Simulation summary

4H-carborundum in P63mc, C_i-C_i pair, net spin 1 μB at charge +1 and 0 μB at charge 0
functional: HSE06
remark: such energies were too low in their lab check
photon energy of vertical emission on electron capture at charge +1, if radiative: 1.90 eV
E_opt (vertical), electron photoionization to the conduction band from charge 0: 2.86 eV
classical (Franck-Condon) emission energy for radiative hole capture at charge 0: 0.28 eV
vertical excitation energy from the VBM to the defect level, initial charge state +1: 1.24 eV

monoclinic hafnium(IV) oxide in P21/c, Ba_Hf-Ta_Hf pair, net spin 0 μB at charge +1 and 1 μB at charge 0
functional: HISS
remark: a lower electronic state was found; one charge is never the lowest (negative U); such values missed their lab check
photon energy of vertical emission on electron capture at charge +1, if radiative: 0.11 eV

m-zirconium(IV) oxide, N_i center, net spin 0 μB at charge -1 and 1 μB at charge -2
functional: HISS
remark: a lower electronic state was found; one charge is never the lowest (negative U); the host also self-traps holes; such values missed their lab check
classical (Franck-Condon) emission energy for radiative hole capture at charge -2: 1.59 eV